We ran r2SCAN+rVV10 on the band of the wag of CH2 bonded to C and N (mixed with the umbrella of CH3 bonded to C; 2 modes per cell) at the reacting site before the step (O)2Hf(NEtMe)2* + H2O → (O)2Hf(NEtMe)(OH)* + HNEtMe (earlier: Hf(NEtMe)4 binds at O-H and loses NEtMe as HNEtMe, then the grafted group loses NEtMe as HNEtMe to another O-H) on amorphous SiO2 surface model (OH coverage = 4.1 nm⁻²) (1.5 nm² cell) (remark: such values missed their lab check in r2SCAN+rVV10; one small patch, and a learned potential made the glass) and found that its intensity-weighted harmonic frequency ΣI_iω_i/ΣI_i is 1369 1/cm.
When the band of the symmetric N-H stretch of NH2 bonded to Si (one mode per cell) at the reacting site before the step N-H* + N-HfCl3* → (N)2HfCl2* + HCl (earlier: HfCl4 binds at N-H and loses Cl as HCl) on (0001) face of beta-Si3N4 carrying 6.0 NH2 sites and 6.0 NH sites per nm² (1.5 nm² cell) is calculated with rev-vdW-DF2 (remark: such values missed their lab check in r2SCAN+rVV10), the vibrational frequency in the harmonic approximation is 3437 1/cm.